* PoSe$_{3}$ (001) [No. 229], film thickness 11.7 Å: DFT (PBEsol) E$_{vac}$ − E$_{F}$ 4.86 eV
* AuZn$_{2}$Ga (110) [No. 123], film thickness 7.4 Å: HSE12 (remark: doubtful) E$_{vac}$ − E$_{F}$ 4.45 eV